Calculated properties

| Compound | Space group | Theory | Result |
|---|---|---|---|
| rhombohedral MgAlAsSe | R3m | r2SCAN+rVV10 | net magnetic moment μ 0.00 Bohr magnetons per atom |
| cubic ScTaMn3Co | P213 | r2SCAN, Reuss's bound at 300 K | r2SCAN Reuss-averaged bulk modulus at 300 K 103.2 GPa |
| monoclinic BiRuIrTeSeS | P21 | optB86b-vdW | theoretical density 10.30 g/cm3; energy above the convex hull of competing phases 72 meV per atom |
| RbAu3S2 | P-3m1 | HSE06 | calculated minimum direct energy gap 3.02 eV |